Relaxed structures from a DFT study of amorphous Mo36Si24N40; melt-quenched

They can include metastable forms, forms that only their symmetry keeps from distorting, and reference structures, such as a clean host or a free molecule. Many lattices were held, and may come from another functional. Learned potentials proposed many of the starting structures, and made any amorphous part.

A cell of the glass (50 Mo, 56 N and 34 Si atoms), relaxed in PBEsol with its volume free:
140
Lattice="11.9457 0 0 0 11.9457 0 0 0 11.9457" pbc="T T T"
Si 8.113 8.943 0.182
N 6.388 9.574 0.318
Si 9.708 2.202 0.351
N 6.806 3.494 0.404
N 4.67 5.554 0.504
Mo 3.036 9.249 0.619
N 4.49 2.589 0.723
Mo 2.594 5.752 0.692
Mo 0.791 10.307 0.734
Si 2.765 11.869 0.716
Si 0.238 1.105 0.859
N 9.125 0.656 0.981
Si 5.324 4.039 1.113
Mo 7.504 11.401 1.128
N 11.675 4.164 1.278
Si 9.362 6.371 1.279
N 6.395 0.962 1.437
Si 2.908 2.724 1.553
Mo 11.843 6.184 1.556
Mo 10.855 8.511 1.747
N 3.969 10.965 1.651
N 6.643 7.41 2.07
N 3.707 8.136 2.122
Mo 5.475 9.136 2.185
Mo 9.913 4.067 2.31
N 1.659 6.287 2.445
Mo 5.002 6.448 2.431
Mo 8.177 8.432 2.608
N 0.258 9.983 2.638
Mo 0.509 2.869 2.744
N 7.315 10.215 2.671
Mo 9.769 1.319 2.817
N 5.311 4.403 2.805
N 8.665 5.644 2.809
Mo 0.661 11.931 3.062
Mo 7.17 1.189 3.229
Si 2.794 7.256 3.293
Si 3.987 11.547 3.284
N 8.476 2.765 3.383
Mo 7.245 4.366 3.447
N 9.974 8.329 3.625
Mo 3.269 3.965 3.683
N 2.459 0.18 3.925
Si 4.806 1.86 3.861
N 11.289 4.142 3.872
N 4.761 10.112 3.929
Si 11.343 7.156 4.003
N 10.705 11.904 4.079
Mo 1.041 5.259 4.235
Si 6.448 7.187 4.29
N 0.543 1.673 4.394
Mo 11.271 9.849 4.442
Si 2.248 1.838 4.647
Mo 6.654 9.744 4.616
Mo 8.939 6.678 4.718
N 2.637 8.239 4.66
N 6.933 11.78 4.729
Mo 8.965 11.493 5.065
Si 10.96 1.466 5.222
N 6.724 3.797 5.327
Si 10.473 4.533 5.429
Mo 8.608 2.514 5.496
Mo 3.655 6.392 5.498
N 4.074 4.371 5.615
N 4.997 1.673 5.69
Mo 4.193 9.158 5.708
Si 8.91 9.071 5.784
Si 7.143 5.403 5.873
Mo 1.057 7.94 5.93
N 0.691 10.025 5.927
Si 6.661 0.952 6.041
N 1.775 5.797 6.018
Si 5.295 3.328 6.204
N 3.454 10.862 6.312
N 2.385 1.956 6.416
Si 10.56 7.493 6.463
N 5.861 9.696 6.576
Mo 6.589 7.754 6.716
N 11.46 1.366 6.88
Mo 2.382 4.062 6.857
Mo 0.132 5.525 7.132
N 4.563 7.488 7.078
Mo 3.74 0.515 7.204
Mo 11.091 9.889 7.257
Mo 9.497 0.465 7.369
Mo 8.987 5.851 7.356
N 5.855 0.312 7.486
Si 1.056 1.77 7.619
Mo 1.949 10.276 7.625
N 8.567 2.313 7.715
Mo 10.496 3.112 7.685
Mo 7.274 10.419 7.682
N 5.969 3.444 7.762
Si 3.02 7.937 7.783
Si 7.731 3.851 8.028
N 9.258 10.467 8.171
N 1.853 0.328 8.288
Si 0.234 7.824 8.317
N 7.638 6.993 8.375
Mo 9.148 8.484 8.536
Si 3.144 5.165 9.119
N 2.698 6.893 9.126
Si 10.618 5.595 9.231
Mo 0.864 3.804 9.251
Si 10.855 11.749 9.333
Mo 5.838 0.333 9.399
Si 5.652 3.492 9.439
N 10.71 3.786 9.635
N 6.4 10.306 9.583
Mo 8.673 1.726 9.696
N 4.768 4.943 9.749
N 7.416 3.529 9.768
Si 3.574 11.312 9.877
Mo 8.285 11.262 9.863
Si 7.286 7.111 10.035
Mo 11.823 9.521 9.978
Mo 2.285 8.798 10.109
N 1.514 2.145 10.33
N 5.1 2.105 10.298
N 5.633 7.648 10.343
Mo 1.24 11.93 10.319
Mo 0.896 6.484 10.412
Mo 11.299 2.009 10.46
N 2.175 4.842 10.634
N 8.541 8.117 10.612
Si 5.584 9.312 10.744
N 7.172 0.863 10.926
N 3.959 9.853 10.851
Si 5.362 6.034 10.951
N 7.07 5.796 11.077
Mo 10.456 7.329 11.122
Mo 3.255 1.719 11.156
Si 7.929 4.324 11.284
Mo 10.419 4.615 11.628
N 2.363 7.474 11.745
N 8.692 10.5 11.659
N 11.072 9.336 11.816
Mo 10.47 11.413 11.77
Si 6.092 1.915 11.919
Mo 1.178 3.583 11.943

A cell of the glass (50 Mo, 56 N and 34 Si atoms), relaxed in PBEsol with its volume free:
140
Lattice="11.9397 0 0 0 11.9397 0 0 0 11.9397" pbc="T T T"
Mo 1.222 3.601 0.027
Si 6.15 1.858 0.055
Si 8.071 8.909 0.18
N 6.372 9.487 0.294
Si 9.797 2.35 0.387
N 6.838 3.48 0.441
N 4.67 5.528 0.493
Mo 2.599 5.803 0.644
Mo 3.037 9.246 0.628
Mo 0.819 10.294 0.705
N 9.118 0.842 0.843
Si 0.283 1.092 0.819
N 4.537 2.528 0.763
Si 2.775 11.873 0.751
Si 5.323 4.016 1.109
Mo 7.795 11.338 1.179
N 11.708 4.187 1.315
Si 9.347 6.367 1.315
N 6.479 0.86 1.477
Si 2.931 2.548 1.584
Mo 11.836 6.231 1.554
N 3.988 10.955 1.663
Mo 10.828 8.545 1.752
N 6.669 7.478 2.113
N 3.726 8.092 2.11
Mo 5.458 9.188 2.155
Mo 9.956 4.062 2.366
N 1.683 6.22 2.433
Mo 5.052 6.448 2.417
Mo 8.172 8.593 2.648
N 0.256 10.004 2.615
Mo 0.573 2.852 2.723
N 8.599 5.577 2.747
N 7.137 10.323 2.736
Mo 9.69 1.122 2.786
N 5.277 4.39 2.801
Mo 0.682 0 3.031
Mo 7.172 1.084 3.277
N 8.483 2.688 3.318
Si 2.807 7.212 3.282
Si 3.978 11.543 3.301
Mo 7.227 4.273 3.406
N 9.956 8.323 3.633
Mo 3.262 3.934 3.678
Si 4.802 1.846 3.868
N 11.344 4.104 3.89
N 2.455 0.158 3.961
Si 11.356 7.156 3.975
N 4.722 10.105 3.958
N 10.711 11.873 4.106
Si 6.51 7.191 4.246
Mo 1.057 5.265 4.262
N 0.531 1.661 4.372
Mo 11.265 9.827 4.415
N 2.635 8.236 4.623
Si 2.236 1.818 4.659
Mo 8.951 6.635 4.663
Mo 6.591 9.765 4.668
N 6.904 11.758 4.829
Mo 8.955 11.448 5.091
Si 10.944 1.447 5.206
N 6.72 3.779 5.306
Si 10.507 4.507 5.434
Mo 3.692 6.37 5.446
Mo 8.588 2.478 5.45
N 4.075 4.356 5.594
N 4.981 1.671 5.703
Mo 4.129 9.157 5.727
Si 7.152 5.384 5.832
Si 8.844 9.01 5.777
Mo 1.054 7.953 5.904
N 0.687 10.034 5.908
N 1.8 5.844 6.039
Si 6.641 0.969 6.093
Si 5.293 3.324 6.204
N 3.419 10.88 6.318
N 2.361 1.955 6.423
Si 10.553 7.491 6.424
N 5.799 9.658 6.627
Mo 6.537 7.713 6.68
Mo 2.374 4.065 6.83
N 11.444 1.371 6.87
Mo 0.146 5.558 7.148
N 4.505 7.473 7.067
Mo 3.712 0.525 7.226
Mo 11.047 9.907 7.212
Mo 8.989 5.852 7.325
Mo 9.487 0.462 7.38
N 5.821 0.322 7.516
Si 1.038 1.781 7.629
Mo 1.911 10.297 7.617
N 8.577 2.337 7.682
Mo 10.505 3.13 7.678
Mo 7.24 10.412 7.675
N 5.979 3.439 7.757
Si 2.984 7.957 7.786
Si 7.737 3.864 8.016
N 9.227 10.451 8.147
N 1.828 0.343 8.315
N 7.623 6.986 8.34
Si 0.194 7.867 8.302
Mo 9.14 8.475 8.529
Si 3.149 5.181 9.091
N 2.684 6.91 9.123
Si 10.592 5.636 9.22
Mo 0.875 3.837 9.259
Mo 5.834 0.328 9.423
Si 5.665 3.477 9.438
Si 10.839 11.79 9.353
N 10.72 3.834 9.623
N 6.376 10.29 9.574
Mo 8.686 1.731 9.653
N 4.765 4.926 9.726
N 7.434 3.53 9.761
Mo 8.263 11.248 9.85
Si 3.555 11.312 9.884
Si 7.265 7.087 10
Mo 11.781 9.56 9.977
Mo 2.243 8.841 10.104
N 5.12 2.106 10.319
N 1.539 2.184 10.339
N 5.605 7.619 10.3
Mo 1.234 0.024 10.371
Mo 11.299 2.066 10.445
Mo 0.88 6.507 10.377
N 2.185 4.871 10.619
N 8.517 8.079 10.605
Si 5.562 9.28 10.723
N 3.946 9.849 10.849
N 7.197 0.892 10.877
Si 5.348 6.013 10.931
N 7.056 5.781 11.059
Mo 10.443 7.359 11.127
Mo 3.282 1.726 11.151
Si 7.939 4.325 11.284
Mo 10.442 4.676 11.63
N 8.71 10.437 11.594
N 2.315 7.506 11.72
N 11.064 9.346 11.818
Mo 10.427 11.434 11.801

A cell of the glass (50 Mo, 56 N and 34 Si atoms), relaxed in PBEsol with its volume free:
140
Lattice="12.0378 0 0 0 12.0378 0 0 0 12.0378" pbc="T T T"
Si 3.343 8.915 0.061
Si 5.232 11.261 0.12
Si 0.451 9.214 0.229
N 1.891 11.253 0.426
Si 9.915 0.972 0.611
N 4.606 3.404 0.592
N 8.737 6.874 0.587
Si 3.796 1.83 0.684
N 9.267 9.803 0.652
Mo 0.432 2.448 0.81
Si 1.734 4.861 0.899
Si 9.809 8.204 0.99
N 0.556 6.136 1.142
N 6.278 8.207 1.177
Mo 0.257 0.11 1.379
N 6.336 5.228 1.447
Si 7.21 6.749 1.417
Mo 8.138 11.32 1.565
N 4.74 10.932 1.763
Si 9.731 3.875 1.915
Mo 4.122 4.946 1.867
N 1.103 9.033 1.86
Mo 2.599 10.322 2.033
Mo 4.335 7.649 2.112
N 3.671 1.432 2.375
Mo 1.788 7.232 2.437
N 6.8 0.339 2.647
N 10.065 8.178 2.725
Si 10.06 0.159 2.799
Si 1.874 3.352 2.775
N 10.113 5.333 2.922
Mo 0.146 5.031 2.95
N 7.727 6.42 3.025
Mo 5.989 9.875 2.964
Si 11.571 2.309 3.075
N 8.517 3.191 3.059
N 7.88 9.901 3.068
Mo 1.821 0.854 3.343
N 5.12 3.956 3.32
Mo 5.029 0.278 3.395
Mo 7.005 4.476 3.413
N 3.415 6.413 3.526
Si 9.366 6.817 3.517
Mo 9.667 9.925 3.736
N 3.133 11.296 3.667
N 5.329 8.192 3.811
Si 12.008 11.141 3.761
Mo 7.969 1.393 3.864
Mo 3.831 2.692 4.072
N 1.551 7.973 4.262
Mo 10.146 3.867 4.489
Mo 6.735 7.107 4.638
N 5.605 10.67 4.717
Mo 4.499 5.273 4.862
Mo 1.692 6.042 4.888
Mo 3.603 8.046 4.899
Mo 10.579 1.112 4.954
N 11.856 4.991 4.974
Mo 0.823 3.015 5.125
N 8.86 7.272 5.088
Si 0.956 9.298 5.205
N 4.375 1.176 5.254
Mo 3.76 11.298 5.54
N 9.219 9.979 5.688
N 7.29 1.198 5.783
N 2.542 9.632 5.803
Si 1.178 0.305 5.881
Si 6.859 4.855 5.86
Mo 5.689 2.582 6.034
Si 2.923 3.968 6.128
Mo 11.216 10.57 6.087
Mo 8.408 2.874 6.155
N 6.746 8.4 6.2
Si 8.506 8.477 6.253
Mo 8.902 11.979 6.476
N 0.946 6.942 6.598
Si 10.792 2.951 6.809
Mo 5.553 9.969 6.764
N 4.207 8.253 6.872
Mo 0.192 5.099 6.962
Mo 5.52 6.735 6.952
N 2.631 11.88 7.122
Mo 2.907 6.436 7.367
N 7.219 11.039 7.455
Si 1.267 2.965 7.6
Si 0.607 8.363 7.57
Mo 11.517 0.794 7.727
Mo 2.981 9.848 7.839
N 10.304 11.073 7.848
Si 9.096 4.598 7.947
N 8.817 8.064 7.865
Mo 6.978 1.034 8.008
N 5.475 2.445 8.019
N 10.526 5.645 8.048
Mo 6.696 4.241 8.266
Mo 3.88 3.681 8.39
Si 1.759 0.315 8.547
N 2.164 8.083 8.462
Mo 9.217 2.15 8.64
N 4.691 10.259 8.61
N 6.571 6.357 8.657
Si 10.133 7.255 8.668
N 11.469 8.293 8.82
Si 7.715 7.58 9.141
Mo 11.795 10.381 9.067
Si 1.638 4.921 9.199
Mo 6.458 10.531 9.216
Mo 11.314 3.899 9.281
Si 9.487 11.646 9.306
Mo 4.724 5.87 9.37
N 1.813 10.787 9.421
N 6.291 0.354 9.771
N 3.564 2.441 9.895
N 9.048 6.887 9.947
Mo 1.585 2.297 9.969
Mo 5.447 2.058 10.144
N 7.011 8.821 10.111
Mo 2.198 7.077 10.172
Si 7.724 3.134 10.343
Mo 11.226 0.991 10.529
Mo 8.06 0.615 10.945
N 11.849 2.866 10.932
Si 1.23 11.601 10.908
N 10.803 5.252 11.105
N 5.602 6.688 11.136
Mo 3.215 4.136 11.187
Si 9.161 5.879 11.275
N 1.798 8.665 11.314
N 8.101 4.505 11.376
N 4.779 9.699 11.38
Si 12.019 6.492 11.519
Si 6.001 8.407 11.468
Mo 10.563 10.638 11.515
Mo 9.96 3.234 11.596
N 4.663 0.781 11.717
Mo 5.943 4.542 11.66
Si 3.979 6.505 11.857
N 2.284 2.326 11.99
N 11.199 8.032 11.982
N 6.968 11.393 11.995

A cell of the glass (50 Mo, 56 N and 34 Si atoms), relaxed in PBEsol with its volume free:
140
Lattice="12.054 0 0 0 12.054 0 0 0 12.054" pbc="T T T"
N 6.515 2.723 0.097
N 1.902 9.917 0.253
Mo 11.961 0.688 0.509
Si 12.045 7.436 0.679
Mo 7.645 4.357 0.846
N 8.359 0.833 0.86
N 3.13 3.065 0.919
Mo 1.173 3.21 0.92
Mo 7.157 8.455 0.914
Mo 5.291 6.119 0.993
Si 4.691 0.288 1.067
N 7.36 6.321 1.088
Mo 9.764 8.491 1.092
Mo 0.101 9.974 1.09
N 8.395 10.08 1.288
N 3.368 6.721 1.532
Mo 6.947 11.419 1.485
N 9.643 4.126 1.569
Mo 2.593 8.628 1.607
Mo 2.205 11.781 1.654
Mo 9.75 11.59 1.915
Mo 6.356 2.038 1.993
N 1.113 1.407 2.108
Mo 3.076 4.755 2.125
Mo 9.369 6.171 2.055
Mo 9.177 2.168 2.219
N 1.003 4.76 2.295
N 10.775 9.687 2.48
Mo 3.93 2.249 2.595
Si 5.584 4.311 2.705
Si 0.41 6.386 2.676
Si 5.421 7.752 2.736
N 4.202 8.962 2.82
Si 11.499 1.38 2.987
N 6.939 8.424 3.208
Mo 4.3 10.912 3.24
N 6.412 11.042 3.383
Mo 1.208 3.097 3.501
N 10.918 6.063 3.488
N 2.442 11.745 3.748
N 1.591 7.106 3.777
Mo 1.325 10.073 3.834
Si 8.15 7.281 3.95
N 9.111 11.028 3.888
Si 7.577 2.727 4.112
Si 10.223 9.683 4.113
Si 7.659 9.888 4.057
Mo 9.444 0.96 4.303
N 5.509 4.838 4.391
Mo 2.956 8.633 4.424
N 2.972 2.23 4.476
Si 11.398 4.742 4.586
N 8.949 8.673 4.615
Mo 3.742 4.159 4.664
Si 6.451 0.007 4.836
N 11.71 9.518 4.938
Si 2.097 5.957 5.043
Si 3.04 0.609 5.139
N 7.542 1.25 5.087
N 4.752 0.002 5.207
N 7.893 3.995 5.262
N 7.31 6.726 5.403
Mo 11.412 2.214 5.527
Si 6.675 5.148 5.611
N 0.46 5.734 5.66
N 7.123 10.587 5.661
Mo 11.625 7.601 5.841
Si 1.822 2.797 5.959
Mo 5.074 9.994 6.06
N 11.752 0.402 6.233
N 2.829 7.23 6.168
Si 2.482 10.39 6.244
Mo 9.335 3.46 6.54
N 2.875 4.075 6.484
Mo 12.009 10.662 6.662
Mo 6.899 8.034 6.839
N 10.015 10.358 6.834
Si 4.375 7.792 6.897
Si 8.338 10.64 6.942
Si 1.543 8.167 7.028
N 5.862 4.945 7.134
Mo 11.047 5.147 7.056
Mo 1.506 0.813 7.313
N 10.34 7.181 7.281
Mo 4.213 11.826 7.567
Si 11.823 2.882 7.91
N 8.105 9.173 7.879
N 5.627 1.248 8.045
N 7.942 2.896 8.031
N 8.098 11.939 7.972
Mo 3.723 4.955 8.075
N 3.147 1.555 8.229
Si 7.303 1.326 8.414
Si 6.521 3.947 8.394
Si 1.19 4.986 8.354
Mo 10.197 9.087 8.397
Mo 8.924 6.369 8.489
Mo 5.934 6.605 8.566
Mo 2.093 10.231 8.649
Si 4.603 2.494 8.733
Mo 11.908 7.148 8.707
Mo 4.932 9.488 8.738
N 11.952 10.476 8.655
N 1.779 8.079 8.834
Si 3.424 7.366 9.223
N 10.797 2.664 9.332
Mo 9.347 4.038 9.255
N 7.394 5.176 9.312
N 3.839 11.151 9.381
Si 8.016 11.392 9.619
Mo 7.602 8.681 9.837
N 6.555 10.487 9.875
Si 0.394 11.678 9.861
N 9.241 10.24 10.029
Mo 2.718 0.827 10.125
N 7.705 0.945 10.121
Mo 0.368 2.028 10.235
Mo 2.653 3.812 10.174
N 11.299 8.514 10.182
N 4.112 2.398 10.435
Si 0.231 5.493 10.51
Si 4.652 5.484 10.479
Mo 10.083 6.933 10.818
N 10.667 4.961 10.873
Mo 1.408 8.388 10.908
Mo 7.202 6.358 11.024
Mo 4.935 7.989 11.106
Si 10.532 9.808 11.134
Mo 3.421 10.258 11.095
N 8.761 3.275 11.27
N 11.668 11.111 11.349
Si 7.879 1.823 11.532
N 8.453 7.936 11.474
Si 5.904 10.267 11.543
N 1.411 4.762 11.554
Mo 2.667 6.322 11.815
N 3.397 0.119 11.984
N 11.534 2.648 11.986
Si 10.232 3.754 12.016
Mo 4.753 3.59 12.053
